{"formula": "TiC on 2.2 nm HfO2 and 0.4 nm SiO2, cap plane with 1 Al, oxygen plane with 3 vacant, contact plane with 4 vacant, second plane with 3 O", "xc": "VASP (PBE)", "threshold voltage [V]": 0.0272, "channel charge [10¹²/cm²]": 13.1, "effective work function [eV]": 4.22}
{"formula": "TiN/2.2 nm HfO2/0.7 nm SiO2 gate stack (cap plane: 1 Al + 2 Zr, O-plane vacancies: 3, contact-plane vacancies: 4, 2nd plane: 2 O)", "xc": "drift-diffusion with the PBEsol/HSE06 barrier", "threshold voltage [V]": -0.170}
{"formula": "WC gate on 2.4 nm HfO2 with a 0.7 nm SiO2 interfacial layer and an oxygen plane incorporating 1 C and 2 N", "xc": "Our DFT code (LDA)", "threshold voltage [V]": 0.271, "channel charge [10¹²/cm²]": 5.83, "effective work function [eV]": 4.48, "work of separation [J/m²]": 8.42}
{"formula": "MoC/2.4 nm HfO2/0.7 nm SiO2 (O-plane vacancies: 3, contact-plane vacancies: 4)", "xc": "Our DFT code (PBE)", "threshold voltage [V]": 0.130, "log10 of the gate leakage [A/cm²]": -5.78, "channel charge [10¹²/cm²]": 7.98, "effective work function [eV]": 4.34, "work of separation [J/m²]": 7.29}
{"formula": "TaC/2.5 nm HfO2/0.5 nm SiO2 gate stack with 3 N in the O layer and 1 Mo in the contact atomic layer", "xc": "drift-diffusion with the PBEsol/HSE06 barrier", "threshold voltage [V]": 0.0393}
{"formula": "HfN on 2.1 nm HfO2 and 0.5 nm SiO2, oxygen plane with 2 C and 1 N, second plane with 3 C and 1 vacant", "xc": "drift-diffusion with the PBEsol/HSE06 barrier", "threshold voltage [V]": -0.116, "channel charge [10¹²/cm²]": 14.9}